First-principles data

Formula & Method & Remark & Result \\
\hline
vertical bismuth oxychloride/indium monoselenide heterostructure of monolayers & r2SCAN+rVV10 & - & E_bind 11.1 meV Å⁻²; interlayer distance 3.42 Å; interface dipole barrier -0.0389 eV \\
vertical HfSSe/In2Se3-tet heterostructure of monolayers & r2SCAN+rVV10 & - & E_bind 13.0 meV Å⁻²; interlayer distance 3.47 Å; interface dipole barrier 0.0770 eV \\
MgBr2 on arsenene & r2SCAN+rVV10 & - & E_bind 9.70 meV Å⁻²; interlayer distance 3.68 Å; interface dipole barrier -0.128 eV \\
vertical antimony telluride/tin disulfide heterostructure of monolayers & r2SCAN+rVV10 & unreliable, as it has next to no gap & E_bind 13.6 meV Å⁻²; interlayer distance 3.47 Å; interface dipole barrier -0.186 eV \\
vertical zirconium nitride bromide/PtTeS heterostructure of monolayers & r2SCAN+rVV10 & - & E_bind 13.8 meV Å⁻²; interlayer distance 3.41 Å; interface dipole barrier -0.146 eV \\
vertical SnSb2Te4/tin disulfide heterostructure of monolayers & r2SCAN+rVV10 & unreliable, as it has next to no gap & E_bind 13.8 meV Å⁻²; interlayer distance 3.48 Å \\
vertical In2Se3-oct/PbFI heterostructure of monolayers & r2SCAN+rVV10 & - & E_bind 10.9 meV Å⁻²; interlayer distance 3.62 Å; interface dipole barrier 0.154 eV \\
vertical lanthanum oxychloride/germanium diiodide heterostructure of monolayers & r2SCAN+rVV10 & - & E_bind 9.79 meV Å⁻²; interlayer distance 3.54 Å; interface dipole barrier -0.0139 eV \\
vertical ZrSSe/molybdenum diselenide heterostructure of monolayers & r2SCAN+rVV10 & - & E_bind 15.6 meV Å⁻²; interlayer distance 3.47 Å; interface dipole barrier 0.0880 eV \\
vertical palladium diselenide/WSSe heterostructure of monolayers & r2SCAN+rVV10 & - & E_bind 16.0 meV Å⁻²; interlayer distance 3.39 Å; interface dipole barrier 0.0664 eV \\
vertical calcium hydroxide/palladium disulfide heterostructure of monolayers & r2SCAN+rVV10 & - & E_bind 12.9 meV Å⁻²; interlayer distance 2.23 Å; interface dipole barrier -0.183 eV \\
MoSSe on PdSe2 & r2SCAN+rVV10 & - & E_bind 16.1 meV Å⁻²; interlayer distance 3.38 Å; interface dipole barrier -0.0320 eV \\